Computed values

Task: estimate the WC result for Ba₄TeI₄ (C2/m, #12) (remark: doubtful: it includes the strain energy of another functional's geometry).
Answer: formation energy per atom -1.81 eV/atom

Q: What does DFT-r2SCAN give for zirconium replacing hafnium (next to 6 N) in Hf₂Nb₂CN₃ (P4/mmm, #123) (substitution level 1/8)?
A: The unit-cell parameter a is 4.482 Å, the cell length c is 4.519 Å, the average bond length at the dopant site (6 nearest neighbors) is 2.277 Å and the lattice volume change on a per-atom basis is 0.245 %.